DFT results

At the HSE06 level, a tantalum dopant on an aluminum site (Ta_Al) in YAG garnet (substitutional site 16a, coordination number 6 with O ligands, mean bond length at the site 1.92 Å) shows a zero-phonon line energy E_ZPL for capture of a hole by the defect with charge +1 of 4.63 eV, a d_FC (hole capture, initial charge state +1) of 1.17 eV, an average vibrational quantum for hole capture by a center of charge +1 of 85 meV, a lower-bound estimate of the Huang–Rhys parameter S for hole trapping in charge state +1 of 13.9, a crossing-point barrier for nonradiative multiphonon hole capture by the center in charge state +1 of 2.54 eV and a photoluminescence peak energy for radiative recombination of a valence-band hole with the defect in charge state +1 of 3.46 eV.
According to r2SCAN ΔSCF on r2SCAN+rVV10 geometries, a surface Al atom (bonded to 3 O, and to N of the adsorbate; 0.3 Å above the adsorbate-free surface's top heavy atom; one of 2 alike) beside intact adsorbed ZrCp(NMe2)3 on clean α-Al2O3(0001) surface (surface coverage 0.73 nm⁻²) (remark: its lab check passed, but had no case like this; partly dissociated, with a bond stretched by over 18%; its calibration, in a metal, may not carry over; at best metastable, as a reacted form is lower) has an Al 2p3/2 core-level binding energy (CLBE, from the surface's pre-adsorption vacuum level, aligned to one measured peak) of 78.06 eV.
At the scalar-relativistic ωB97M-V level, an isolated pair of neutral Cl and Lu atoms (lowest electronic state found, classical scattering by the repulsive part of the potential, by centre-of-mass energy) (remark: not checked against measurements) shows an elastic momentum-transfer cross section Q_m at 100 eV of 4.15 Å², an elastic momentum-transfer cross section Q_m at 300 eV of 2.53 Å², an elastic momentum-transfer cross section Q_m at 1000 eV of 1.33 Å² and an elastic momentum-transfer cross section Q_m at 3000 eV of 0.688 Å².
At the rev-vdW-DF2 level, Rh(acac)(cod) adsorbed on Rh(111) precovered with 5.7 NH per nm² (1.57 nm² cell, acac: acetylacetonate, cod: 1,5-cyclooctadiene) shows a net QTAIM charge on the adsorbate of -0.04 e, a work function change upon adsorption, ΔΦ of 0.02 eV and a maximum harmonic vibrational wavenumber of the adsorbate of 3086 cm⁻¹.
According to HSE06, a chromium interstitial (Cr_i) in β-molybdenum disilicide (No. 180) (atoms exchanged with reservoirs of the pure elements) (remark: an unsure finite-size correction; a lower state may be missing; a hybrid suits this metal reservoir poorly; not checked against measurements) has a formation energy with the Fermi level at midgap of 6.65 eV, a ground-state defect charge for E_F − E_V = E_g/2 of -2 e, a formation energy E_f of the defect with charge +1 for a Fermi level at the top of the valence band of 6.68 eV, a formation energy E_f of the defect with charge 0 for a Fermi level at the top of the valence band of 6.77 eV and a formation energy E_f of the defect with charge -2 for a Fermi level at the top of the valence band of 7.19 eV.
At the HSE06-D3//r2SCAN+rVV10 level, CH3F adsorbed on bare Ge(100), with buckled dimers (p(2×2)) (coverage 0.78 per nm², intact) (remark: the same calculation in r2SCAN+rVV10 missed its lab check) shows an adsorbate binding energy E_b (more negative = stronger binding) of -0.35 eV.
According to PBEsol, 3-atom Pt nucleus on Pt(111) (homoepitaxy) (lowest-energy geometry found, no chemical reaction with the support) (remark: the same calculation in r2SCAN+rVV10 missed its lab check) has an E_b = [n E_adatom/slab − E_cluster/slab − (n − 1) E_slab]/n of 0.42 eV, an E_detach (one atom to an isolated adatom) of 0.83 eV and an E/atom above the bulk metal of 1.00 eV.
At the HSE06-D3(BJ)//r2SCAN+rVV10 level, the reaction C2H2(g) → C2H2* (addition to dangling bonds; one C atom bonds to each site) at the two atoms of one dimer (bare Ge and bare Ge) on Cl/Si(001)-(2×1), Cl-covered everywhere but the reaction site (surface supercell of 2.36 nm²) (remark: not checked against measurements) shows an E_ads of the unreacted molecule (negative = bound) of -0.80 eV and an E_rxn (product vs. separated reactants) of -2.34 eV.